We ran DFT-PBEsol on InGa2As2Sb in P3m1, No. 156 and found that its unit cell dimension a is 4.216 Å and its cell length c is 10.34 Å.
We ran DFT-PBEsol on the (10-10) surface of wurtzite GaAs in P63mc (13.9 Å film) and found that its surface energy per unit area is 0.58 J/m². In the lab, GaAs (F-43m) shows a surface energy of 0.76 J/m² (single crystal, (110) face, double cantilever beam).
When the (010) surface of HfTiSi4 in Amm2 (3.6 Å film) is calculated with SevenNet-l3i5 (machine-learned potential), the surface energy per unit area is 1.94 J/m².
We ran DFT (r2SCAN) on a two-dimensional (2D) nanosheet of Ga6Te5Se (remark: doubtful: it includes the strain energy of another functional's geometry) and found that its formation energy from the elements is -0.47 eV atom⁻¹.
We ran DFT (r2SCAN) on a (10-10)-oriented surface of MgZn2-type BaMg2 (film thickness 5.7 Å) and found that its surface energy per unit area is 0.48 J/m².
When the (110) surface of HfTiO4 in I41md (4.7 Å film) is calculated with PW91, the ionisation energy is 7.89 eV.
We ran DFT-PBE on a (11-20)-oriented surface of MgCdZnTe3 in P3m1, No. 156 (film thickness 6.8 Å) and found that its electron affinity is 3.58 eV.
When a sulfur substitutional on phosphorus (next to 3 Mo, 1 Ta and 2 W) in TaWMo2P4 in Amm2, No. 38 (12.5% S-doped) is calculated with DFT (r2SCAN), the unit cell dimension a is 3.253 Å, the cell parameter along the b axis is 6.428 Å, the cell length c is 11.30 Å, the mean distance between the dopant and its 6 nearest neighbours is 2.472 Å and the relative variation of the volume per atom is -0.038 %.
When a zirconium substitutional on barium in barium pernitride in C2/c, No. 15 (12.5% Zr-doped) is calculated with LAK, the density of states within about 0.4 eV of the Fermi energy is 0.524 states/eV per atom.
When a (100)-oriented surface of ordered Hf0.5Ti0.5B in Pmn2_1, No. 31 (film thickness 9.4 Å) is calculated with r2SCAN+SOC, the density of states within about 0.2 eV of the Fermi energy is 0.525 states/eV per atom.
We ran DFT (LDA) on ordered Cd0.75Hg0.25S in Cm, No. 8 and found that its directionally averaged hole effective mass (harmonic mean) is 0.179 m0.
We ran DFT-PBEsol on ordered Si0.5Ge0.5 in P3m1, No. 156 (biaxially strained by +1.5% in the (0001) plane ({111} in cubic notation)) and found that its unit cell dimension a is 3.991 Å and its cell length c is 9.552 Å.
When a neutral palladium-on-iridium antisite defect in IrPdGe in P4/nmm, No. 129 (24-atom simulation cell) is calculated with DFT (r2SCAN), the density of states within about 0.4 eV of the Fermi energy is 0.550 states/eV per atom.
We ran PET-OMat-S (machine-learned potential) on Ni2Pt6GeSi3 in Pm and found that its shear modulus (VRH average) is 31.63 GPa, its E_Hill is 89.44 GPa, its maximum zone-centre vibrational frequency of the computational cell is 423.9 cm-1, its Poisson's ratio (Voigt–Reuss–Hill average) is 0.414, its speed of sound (longitudinal, polycrystalline) is 3.966 km s⁻¹ and its transverse sound velocity vt of the polycrystalline aggregate is 1.520 km s⁻¹.
We ran PET-OMAD-S (machine-learned potential) on a (11-20)-oriented surface of ordered In0.8Ga0.2Sb in R3m, No. 160 (film thickness 6.8 Å) and found that its surface energy per unit area is 0.44 J/m².
We ran DFT-PBE on a (001)-oriented surface of clinoenstatite-type magnesium metagermanate (film thickness 5.1 Å) and found that its ionisation energy is 6.19 eV.